[r²SCAN on HSE06 geometries] bixbyite In₂O₃, Ni on the In site (NiIn), charge -1, spin 1, on the In site with 6 O at a mean 2.18 Å, about S6 symmetry, nucleus: O with 3 In at 2.11 to 2.19 Å and 1 Ni at 2.15 Å, 2.15 Å from the atom with the most spin, mean of 6 alike: ¹⁷O quadrupole coupling constant = 1.38 MHz, net spin within the atom's Voronoi cell = 0.044 electrons
[r²SCAN on r²SCAN+rVV10 geometries] MgSiO₃ glass, reaction Si-O + H2O → Si-OH + H-O of one molecule with one Si-O bond, at one 1.62 Å bond picked as typical, with the attacked Si bonded to 4 O, and the leaving O to 1 Si and 2 Mg at angles of 98° and 130° to the bond (remark: the same calculation in r2SCAN+rVV10 missed its lab check on reaction energies; a learned potential made the glass; other bonds change too; the search is unsure in glasses with a metal; the attacked bond doesn't fully break): reaction energy relative to the gas-phase molecule and the pristine glass (negative = exothermic) = 0.56 eV
[LAK on r²SCAN geometries] non-crystalline In-Zn oxide of metal composition In:Zn = 2:1, In atom (bonded to 5 O; 3.65 Å from the defect) at an O vacancy holding one H (charge -1; as H on metal; the missing O was bonded to 3 In and 1 Zn; nearest metals Zn at 1.8 Å, In at 1.8 Å, In at 2.2 Å, Zn at 2.9 Å and In at 3.2 Å) (remark: such values missed their lab check, which had only other elements; a learned potential made the glass; it may ionize in a larger cell; metals trap two of the electrons, and in HSE06 such forms are almost never as stable as charge +1): C_Q (e²qQ/h) of ¹¹⁵In = 201 MHz
[r²SCAN+rVV10] layered hexagonal AlN doped with 16.7 cat% La, held flat, clamped to the wurtzite phase's (0001) plane at -1% biaxial strain, one quasi-random Al40La8N48 cell (remark: not checked against measurements): energy difference from the wurtzite film, E − E_film(wurtzite) = 466.0 meV per formula unit